Computed values

1. Pt6SnPb5 (R32), -0.75% biaxial strain in the (0001) plane: OFR2 V/N 21.4 Å³/atom
2. LaSe2 (Immm): r²SCAN0+SOC V/N 29.7 Å³/atom